Calculated properties

- oxygen-doped InSb (F-43m) with a dopant concentration of 2.3×10²⁰ atoms/cm³ (1.56% of the antimony replaced), non-SOC calculation, ordered array of charge-neutral dopants, undoped r2SCAN+rVV10 cell parameters: LAK on r2SCAN geometries (remark: not checked against measurements) calculated VBM-referenced mean energy of the in-gap impurity band (IB) 0.29 eV, calculated onset of the in-gap impurity band (VBM set to zero) 0.00 eV, calculated upper edge of the dopant-induced band in the gap with respect to the valence-band maximum 0.40 eV, occupancy of the in-gap impurity band 50 %, O contribution to the impurity band in the band gap 4 %, weight on the first coordination shell of O of the impurity band (IB) within the bandgap 27 %
- 2H-MoS2 (P63/mmc) with Ge on 2.08% of the S sites (7.7×10²⁰ cm⁻³), bulk layered crystal, periodic array of neutral dopants, at the undoped r2SCAN+rVV10 lattice, no spin-orbit coupling: TASK on r2SCAN+rVV10 geometries (remark: not checked against measurements; the valence band edge is ill-defined) calculated VBM-referenced mean energy of the in-gap impurity band (IB) 0.14 eV, calculated onset of the in-gap impurity band (VBM set to zero) 0.06 eV, calculated upper edge of the dopant-induced band in the gap with respect to the valence-band maximum 0.33 eV, occupancy of the in-gap impurity band 0.0 %, Ge contribution to the impurity band in the band gap 25 %, weight on the first coordination shell of Ge of the impurity band (IB) within the bandgap 23 %